La2NiSn (Pnma) | HSE06 (remark: doubtful: it includes the strain energy of another functional's geometry) | formation energy from the elements: -0.68 eV/atom
LiNbIrAl (F-43m) | vdW-DF-C09 | formation energy from the elements: -0.64 eV/atom
HfAgGe2 (P4/nmm) | PET-MAD-S 1.6 (machine-learned potential) | formation energy from the elements: -0.29 eV/atom
Ba5Mg (Cmmm) | PBEsol | formation energy from the elements: 0.03 eV/atom
LuWN3 (C2/m) | PBEsol | formation energy from the elements: -1.04 eV/atom
In3GaAs2Sb2 (Pmm2) | LDA (remark: doubtful: it includes the strain energy of another functional's geometry) | formation energy from the elements: -0.12 eV/atom
Cd2Hg2S3Te (Pmmm) | HSE06 (remark: doubtful: it includes the strain energy of another functional's geometry) | formation energy from the elements: -0.25 eV/atom
Cs3TaSe4 (I-42m) | AM05 (remark: doubtful: it includes the strain energy of another functional's geometry) | formation energy from the elements: -1.05 eV/atom
PdTa2O6 (P-421m) | r2SCAN | formation energy from the elements: -2.41 eV/atom
Ca8Cu (Fm-3m) | HSE06 (remark: doubtful: it includes the strain energy of another functional's geometry) | formation energy from the elements: 0.01 eV/atom
Nb2CSe2 (R-3m), initial symmetry R-3m | MACE-MPA-0 (machine-learned potential) (remark: doubtful: it includes the strain energy of another functional's geometry) | formation energy from the elements: -0.77 eV/atom
TiTa2Mo (Fm-3m) | RPA@r²SCAN | formation energy from the elements: -0.02 eV/atom
Li5IrO4 (C2/m) | PBEsol | formation energy from the elements: -1.61 eV/atom
CdV2O6 (Amm2) | HSE06 | formation energy from the elements: -2.13 eV/atom
WVO4 (I41md) | r2SCAN | formation energy from the elements: -2.38 eV/atom
MnRhCoGe (F-43m) | LDA | formation energy from the elements: -0.23 eV/atom
Hf3CrN4 (R-3m) | rMS-RPBEl (remark: doubtful: it includes the strain energy of another functional's geometry) | formation energy from the elements: -1.30 eV/atom
CuBiO2 (Immm) | r2SCAN | formation energy from the elements: -0.95 eV/atom
BaSr5O6 (C2/m) | r2SCAN | formation energy from the elements: -2.96 eV/atom
La2CoO4 (Cmce), FM | TM (remark: doubtful: it includes the strain energy of another functional's geometry) | formation energy from the elements: -2.79 eV/atom
Pb2Ge2SSe3 (Cmmm) | vdW-DF-cx (remark: doubtful: it includes the strain energy of another functional's geometry) | formation energy from the elements: -0.43 eV/atom
Zn2Pb2AsP2Sb (P1) | PET-MAD-S 1.6 (machine-learned potential) | formation energy from the elements: -0.07 eV/atom
Pd8SbP2 (C2/m) | r2SCAN | formation energy from the elements: -0.49 eV/atom
B3AlN3Sb (Pm) | HSE06 (remark: doubtful: it includes the strain energy of another functional's geometry) | formation energy from the elements: -0.29 eV/atom